Compound	Symmetry	Case	Method	Remark	Result
reaction Rh(C2H4)2(Cp)* → Rh(C2H4)2* + (Cp)* on Rh(111) precovered with 1.9 (Cp) per nm²	-	1.57 nm² cell	harmonic transition-state theory on r2SCAN+rVV10//rev-vdW-DF2	the same calculation in rev-vdW-DF2 missed its lab check on clean surfaces' barriers; the energy of spin polarization is rev-vdW-DF2's; only an estimate, as no saddle converged; the slab's lower magnetic state isn't used; may be too fast, as any rise to the separated fragments isn't counted	log10 of the forward rate constant in s⁻¹ (200 °C) 3.7; log10 of the forward rate constant in s⁻¹ (300 °C) 5.3; log10 of the forward rate constant in s⁻¹ (400 °C) 6.4
β-Ga2O3	-	aluminum–lithium defect pair (Al_Ga–Li_Ga), charge 0, spin 1, on the Ga site with 4 O at a mean 1.84 Å and the Ga site with 6 O at a mean 2.00 Å, about C1 symmetry, nucleus: Li with 4 O at 1.84 to 1.98 Å, part of the defect, 1.96 Å from the atom with the most spin	PBEsol on HSE06 geometries	-	isotropic ⁷Li hyperfine coupling a -2.35 MHz; axial ⁷Li hyperfine coupling b (A∥ = a + 2b) -0.69 MHz; quadrupole coupling eQVzz/h of ⁷Li 0.20 MHz; net spin on the atom (in its Voronoi cell) -0.006 electrons
Si(110) slab with every first-layer Si singly terminated by H	-	C atom (in C5H9O2; bonded to 3 H and C; one of 2 alike) of reacted acetylacetone (enol) (turned into C5H9O2 (with H from the slab, on Si)), coverage 0.80 per nm²	r2SCAN ΔSCF on r2SCAN+rVV10 geometries	not checked against measurements; other products may be lower	core-level C 1s binding-energy shift (relative to C bonded to 3 H and C in gaseous Hacac, a mean over 2 such atoms) -1.55 eV; initial-state part of the C 1s shift (relative to C bonded to 3 H and C in gaseous Hacac, a mean over 2 such atoms) -0.14 eV; final-state (screening) part of the C 1s shift (relative to C bonded to 3 H and C in gaseous Hacac, a mean over 2 such atoms) -1.41 eV
slab of GaN with SiO2-covered polar faces	-	N atom (bonded to 3 Ga at 1.91 Å; 0.0 Å from the defect's centre; 1.1 Å into the GaN from the interface at the N face (000-1) of GaN) at an N dangling bond (backed by three Ga) (charge 0; spin moment 1 μB; 1.1 Å into the GaN from the interface at the N face (000-1) of GaN) in a stack	HSE06	one small model of the interface	intrinsic-atomic-orbital (IAO) charge of N (ground state) -0.57 e
Ga on In's site beside a vacancy of Se in free-standing monolayer InSe	-	-	dielectric-dependent range-separated hybrid r2SCAN	-	most stable charge with Fermi level in mid gap 0.00 e; highest stable charge 2 e; lowest stable charge -1 e
4H-SiC	-	titanium–fluorine defect pair (Ti_Si–F_i), 4H polytype, charge 0, spin 1/2, on the quasi-cubic site of Si, about Cs symmetry, nucleus: Si with 4 C at 1.83 to 1.91 Å, 3.23 Å from the atom with the most spin, mean of 2 alike	PBEsol on HSE06 geometries	this charge is never the stable one; the isotropic part lacks core polarization	isotropic ²⁹Si hyperfine coupling a -29.0 MHz; axial ²⁹Si hyperfine coupling b (A∥ = a + 2b) -0.87 MHz
baddeleyite-type HfO2	-	titanium–fluorine defect pair (Ti_Hf–F_i), charge -1, atom: F with 3 Hf at 2.18 to 2.35 Å and 6 O at 2.26 to 2.59 Å, part of the defect	r2SCAN ΔSCF	such values missed their lab check, which had only other elements	core-level F 1s binding-energy shift (relative to F on O's site at charge +1) -2.05 eV; initial-state part of the F 1s shift (relative to F on O's site at charge +1) -1.86 eV; final-state (screening) part of the F 1s shift (relative to F on O's site at charge +1) -0.19 eV
surface reaction Si2H6(ads) → 2 SiH3(ads) on Si-terminated tetragonal MoSi2(112) with 8.1 Cl per nm² coadsorbed	-	1.24 nm² cell	optB88-vdW//rev-vdW-DF2	not checked against measurements; the surface itself rearranges; the layer rearranges into a higher form than its reference, and a lower one may exist; the layer has a lower arrangement that the search missed; may include a further rebuilding of the surface	reaction energy (each species adsorbed separately) 0.93 eV
tetragonal Al1 N2 Ti1	No. 141	Ar_i migration, at rest Ar takes a site of N and pushes that atom out, in the slowest direction, along [001]	PBEsol + harmonic transition-state theory on rescaled r2SCAN geometries and vibrations	not checked against measurements; the small cell strains the interstitial, raising its energy; the small cell strains the saddle, raising its energy; most of the impurity would be trapped at vacancies, so a measured diffusivity would be lower	log10 of the diffusivity in m²/s (100 °C) -43.1; log10 of the diffusivity in m²/s (400 °C) -26.8; log10 of the diffusivity in m²/s (800 °C) -19.3; activation energy of diffusion (Arrhenius slope at 400 °C) 2.70 eV; log10 of the diffusion prefactor D0 in m²/s (400 °C) -6.6
cubic Al1 Ru1	No. 221	vacancy-assisted antimony migration, on Al's site, paired with a vacancy of Al	RPBE on r2SCAN geometries	the same calculation in r2SCAN missed its lab check; a structure wasn't relaxed in its final electronic state; the vacancy wasn't relaxed in its final electronic state	activation energy of diffusion at a fixed vacancy concentration 2.78 eV
CaF2	Fm-3m	O on F's site next to a vacancy of F, charge -1, C2v symmetry, local vibrational mode: the 2nd highest of 3	r²SCAN	-	isotope shift of the harmonic wavenumber (¹⁸O in place of ¹⁶O at the defect's O) -15.2 cm-1
glassy GaF3	-	reaction Ga* + 3 F* + 2 HCOOH(g) → Ga vacancy + GaF(HCOO)2(g) + 2 HF(g) at a top Ga atom (originally bonded to 5 F), 1.39 nm² cell	rev-vdW-DF2//r2SCAN+rVV10	r2SCAN+rVV10 missed its lab check on which materials etch; one site of one small amorphous model	overall reaction energy per atom removed 1.99 eV
Si0.5Ge0.5(100)-(2×1) with one H per dimer atom, after taking up 3.3 HF per nm²	-	1.23 nm² cell	HSE06//r2SCAN+rVV10	a rebuilt layer, which a real surface needn't reach; one random arrangement of the alloy; r2SCAN+rVV10 missed its lab check on level shifts	highest occupied level of the slab's upper half (relative to vacuum) -5.81 eV; lowest unoccupied level of the slab's upper half (relative to vacuum) -3.79 eV
reaction ScCp2Cl* → ScCp2* + Cl* on Sc/Si-terminated ScSi(010) (axes c < a < b)	-	-	RPBE//rev-vdW-DF2	this method puts whole depositions too far uphill	reaction energy (each species adsorbed separately) -0.18 eV
reaction Ir(hfac)(CO)2(g) + 10 O3(g) + 5/2 H2(g) → Ir(s) + 7 CO2(g) + 10 O2(g) + 6 HF(g)	-	hfac: hexafluoroacetylacetonate	ωB97M(2) with measured sublimation enthalpies	the same calculation in ωB97M-V missed its lab check	reaction enthalpy at 298 K -43.49 eV
O1 Zn1	-	rhenium atom occupying a zinc lattice site (Re_Zn), charge +3, spin 1, about C3v symmetry, nucleus: O with 1 Re at 1.86 Å and 3 Zn at 2.12 to 2.23 Å, 1.86 Å from the atom with the most spin, mean of 3 alike	r2SCAN on HSE06 geometries	-	quadrupole coupling eQVzz/h of ¹⁷O 3.97 MHz; net spin on the atom (in its Voronoi cell) 0.093 electrons